1. amorphous HfO₂ with 6.7×10¹⁴ OH/cm², HfCl4 adsorbed on a full inhibitor layer of butyltrihydroxysilane (bound by Si(nBu)(OH)3 + OH* → SiC4H11O3* + H2O; 4.2 per nm²), less one molecule per cell,, 1.19 nm² supercell: optB88-vdW//r2SCAN+rVV10 (remark: not checked against measurements; one patch of a glass that a learned potential made; the reference layer relaxed to a lower form) adsorption energy for molecular (undissociated) adsorption, negative if favorable -1.63 eV